First-principles data

| Compound | Symmetry | Theory | Result |
|---|---|---|---|
| Cu3SiO4 | P4/n | r2SCAN+U+rVV10 | maximum local magnetic moment 0.69 Bohr magnetons; saturation magnetization 0.00 T; energy of the lowest non-ferromagnetic order relative to the ferromagnetic state -3 meV per magnetic atom |
| NiTaO4 | I41md | r2SCAN+U | maximum local magnetic moment 1.17 Bohr magnetons; saturation magnetization 0.18 T; energy of the lowest non-ferromagnetic order relative to the ferromagnetic state 38 meV per magnetic atom |
| kotoite-type magnesium orthoborate | - | r2SCAN | total magnetic moment per atom 0.00 μB/atom |
| YbNbO4 | C2/c | r2SCAN | bulk modulus 158 GPa |